Calculated properties

Ni6AgS8 (space group R-3), neutral point defect v(S) (next to 1 Ag and 3 Ni), 30-atom cell, from the pure elements
functional: SOGGA
remark: doubtful: it includes the strain energy of another functional's geometry
E_form: 1.32 eV

RuRhPt6 (space group P4/mmm), neutral point defect Ru(Rh), 32-atom cell, from the pure elements
functional: PET-OMAD-S (machine-learned potential)
E_form: 0.37 eV

BaPdGa6 (space group P4/mmm), neutral point defect Pd(Ga) (next to 3 Ga and 2 Pd), 32-atom cell, from the pure elements
functional: MACE-MPA-0 (machine-learned potential)
E_form: 0.02 eV

Nb2Ni3Si (space group P63/mmc), neutral Nb vacancy, 36-atom cell, from the pure elements
functional: r2SCAN meta-GGA
E_form: 1.77 eV